DFT (r2SCAN) predicts that the monoclinic NiTi(100) surface (8.4 Å film) has a WF of 3.1 eV. hybrid DFT (HSE06) predicts that zirconium-site scandium (site 1 of 2) in Zr₄C₂SbS (space group P6̄m2) (1 in 16) has a density of electronic states g(E) within roughly 0.4 eV on either side of the Fermi level of 0.318 states/eV per atom. PET-OMAD-S (machine-learned potential) gives S substituting for Ge (site 1 of 3) in SiGe (space group P3m1) (1 in 12) a substitution energy of 1.0 eV. DFT (r2SCAN) gives a neutral Sc vacancy (site 3 of 3) in Sc5PtNi4 (space group P4/mmm) (40-atom cell) an average outward displacement of the defect's nearest neighbors of 0.000 Å and a max. displacement of host atoms of 0.348 Å. r2SCAN+rVV10 predicts that tungsten-site bismuth (site 1 of 2) in NbW₂MoS₈ (space group P1) (1 in 6) has a density of electronic states g(E) within roughly 0.4 eV on either side of the Fermi level of 0.236 states/eV per atom. DFT (r2SCAN) gives Sc2AsO (space group R-3m) a lattice parameter along the a axis of 3.512 Å and a lattice parameter c of 17.32 Å. HSE06+D3(BJ) gives Ti3Sn12S15P2Se13 (space group Cm) (close pair) (remark: doubtful: it includes the strain energy of another functional's geometry) a pair association energy (negative favors association) of -0.317 eV. hybrid DFT (HSE06) gives the (001) surface of AuAsTe (space group C2/m) (11.8 Å film) a WF of 4.8 eV.